Simulation summary

We ran DD-r2SCAN on Rh incorporated on the Hf sublattice in ZrHfO4 (Pc, No. 7) (net spin 1 μB at charge -2 and 0 μB at charge -3, in a metastable form at charge -2) (remark: the host also self-traps holes; such barriers missed their lab check, and real ones can be far lower) and found that its Marcus capture barrier (hole capture at charge -3) is 1.78 eV.
When the N vacancy next to Al incorporated on the Ga sublattice in wurtzite GaN (net spin 0 μB at charge +3 and 1 μB at charge +2) is calculated with HSE06 (remark: one charge is never the lowest (negative U); the pair isn't bound at some charges; such barriers missed their lab check, and real ones can be far lower), the Marcus capture barrier (electron capture at charge +3) is 0.66 eV, the classical capture barrier from the configuration-coordinate curves (hole capture at charge +2) is 0.03 eV and the Marcus capture barrier (hole capture at charge +2) is 0.03 eV.
When B on C's site next to Mg on Si's site in 4H-SiC (P63mc) (on the quasi-cubic site of C and the quasi-cubic site of Si, net spin 2 μB at charge +1 and 1 μB at charge 0, in a metastable form at charge 0) is calculated with DD-r2SCAN (remark: one charge is never the lowest (negative U); such barriers missed their lab check, and real ones can be far lower), the Marcus capture barrier (electron capture at charge +1) is 0.22 eV.
We ran DD-r2SCAN on a native Si interstitial next to an As substitutional in diamond cubic Si (Fd-3m, No. 227) (net spin 0 μB at charge +3 and 1 μB at charge +2) (remark: one charge is never the lowest (negative U); the pair isn't bound at some charges; the carrier changes its orbital on the way; such barriers missed their lab check, and real ones can be far lower) and found that its Marcus capture barrier (electron capture at charge +3) is 0.36 eV, its classical capture barrier from the configuration-coordinate curves (hole capture at charge +2) is 0.03 eV and its Marcus capture barrier (hole capture at charge +2) is 0.02 eV.
We ran DD-r2SCAN on Mo incorporated on the Zn sublattice in B4 ZnO (net spin 0 μB at charge +4 and 1 μB at charge +3) (remark: an unsure charge correction; such barriers missed their lab check, and real ones can be far lower) and found that its Marcus capture barrier (electron capture at charge +4) is 0.49 eV, its classical capture barrier from the configuration-coordinate curves (hole capture at charge +3) is 0.04 eV and its Marcus capture barrier (hole capture at charge +3) is 0.04 eV.
When P incorporated on the Si sublattice in sinoite (Si2N2O) (net spin 1 μB at charge 0 and 0 μB at charge -1) is calculated with HSE06 (remark: one charge is never the lowest (negative U); it has rearranged away from the named sites; other motions may carry the capture; the carrier moves to other atoms on the way, and a lower barrier may exist; one vibration describes it poorly; such barriers missed their lab check, and real ones can be far lower), the Marcus capture barrier (hole capture at charge -1) is 0.21 eV.
We ran r2SCAN on Sn on In's site next to Zn on Ga's site in InGaZnO4 (P2/m) (with its cations ordered, on the In site with 6 O neighbours at a mean 2.19 Å, net spin 1 μB at charge +1 and 0 μB at charge 0) (remark: one charge would lose its carrier to a band; from an extrapolated curve; such barriers missed their lab check, and real ones can be far lower) and found that its Marcus capture barrier (electron capture at charge +1) is 1.55 eV, its classical capture barrier from the configuration-coordinate curves (hole capture at charge 0) is 0.12 eV and its Marcus capture barrier (hole capture at charge 0) is 0.12 eV.
When Ti incorporated on the W sublattice in 2H-WSe2 (net spin 0 μB at charge 0 and 1 μB at charge -1) is calculated with HSE06 (remark: the spin is unsure; such barriers missed their lab check, and real ones can be far lower), the Marcus capture barrier (hole capture at charge -1) is 0.27 eV.
When a N substitutional next to a C substitutional in diamond-cubic Ge (net spin 0 μB at charge -1 and 1 μB at charge -2, in a metastable form at charge -1) is calculated with DD-r2SCAN (remark: it has rearranged away from the named sites; one charge is never the lowest (negative U); depends on the cell's size; such barriers missed their lab check, and real ones can be far lower), the Marcus capture barrier (electron capture at charge -1) is 0.39 eV.
When C on O's site in bixbyite In2O3 (Ia-3) (net spin 0 μB at charge +6 and 1 μB at charge +5) is calculated with HISS (remark: it has rearranged away from the named sites; one charge is never the lowest (negative U); an unsure charge correction; the host also self-traps holes; from an extrapolated curve; such barriers missed their lab check, and real ones can be far lower), the Marcus capture barrier (hole capture at charge +5) is 0.54 eV.
We ran HISS on Cd incorporated on the Ti sublattice in tetragonal TiSrO3 (net spin 1 μB at charge +1 and 0 μB at charge 0, in a metastable form at charge 0) (remark: depends on the cell's size; may include a distortion of the host itself; from an extrapolated curve; such barriers missed their lab check, and real ones can be far lower) and found that its Marcus capture barrier (electron capture at charge +1) is 0.46 eV, its classical capture barrier from the configuration-coordinate curves (hole capture at charge 0) is 0.08 eV and its Marcus capture barrier (hole capture at charge 0) is 0.09 eV.